Computed values

[HSE] ZnGa2Se2S2 in Cmm2, 1 + 1 superlattice: S–neighbour distance averaged over the 3 closest atoms = 2.327 Å
[r2SCAN+rVV10] HfTaTeSSe2 in Pm, 2 + 2 superlattice: S–neighbour distance averaged over the 3 closest atoms = 2.522 Å, Te–neighbour distance averaged over the 3 closest atoms = 2.823 Å
[HSE06+D3] triclinic In2H2SeS in P1, superlattice period 1 + 1: S–neighbour distance averaged over the 3 closest atoms = 2.537 Å
[r²SCAN] Nb4Se3S3 in Pm, 1 + 1 superlattice (remark: doubtful: the cell's symmetry or starting geometry may have kept it from a lower structure): S–neighbour distance averaged over the 3 closest atoms = 2.509 Å